Computed values

According to r²SCAN + spin-orbit coupling, holes in BaY2Si2O7F2 (P-1) (remark: The holes are so heavy that they may hop rather than move in bands, which the calculation assumes) has a maximum PF/τ at 300 K of 3.6 ×10¹⁰ W/(m K² s), a maximum PF/τ at 600 K of 3.4 ×10¹⁰ W/(m K² s) and a maximum PF/τ at 900 K of 3.3 ×10¹⁰ W/(m K² s).
According to r²SCAN + spin-orbit coupling, electrons in Ag2HgSnTe2Se2 (Fmm2) (remark: The undoped crystal's own electrons and holes change the coefficient by 10 μV/K or more up to 10¹⁹ per cm³ at 300 K, up to 10¹⁹ at 600 K and up to 10²⁰ at 900 K, and the second set's often at heavier doping and lower temperature too. Those values hang on the overlap, and on giving electrons and holes the same relaxation time. r2SCAN can close a real gap. HSE06 gives these bands a gap of 0.12 eV) has a peak relaxation-time-normalized power factor at 300 K with S at least 100 μV K⁻¹ in absolute value of 3.0 ×10¹⁰ W/(m K² s), a peak relaxation-time-normalized power factor at 600 K with S at least 100 μV K⁻¹ in absolute value of 7.9 ×10¹⁰ W/(m K² s) and a peak relaxation-time-normalized power factor at 900 K with S at least 100 μV K⁻¹ in absolute value of 18 ×10¹⁰ W/(m K² s).
At the r²SCAN level, CaZr<sub>4</sub>(PO<sub>4</sub>)<sub>6</sub> (R-3) shows a Ca-projected mean phonon frequency of 167 1/cm, a Zr-projected mean phonon frequency of 235 1/cm, a P-projected mean phonon frequency of 655 1/cm and an O-projected mean phonon frequency of 500 1/cm.
According to r²SCAN+rVV10, Ag<sub>2</sub>InGaTe<sub>4</sub> (I-42m) has a pressure derivative of the highest mode frequency of 6.3 cm-1/GPa, a −d ln ω<sub>max</sub>/d ln V of 1.40, a minimum mode Grüneisen parameter for frequencies at or above 50 cm-1 of -0.9 and a bulk modulus of 47 GPa.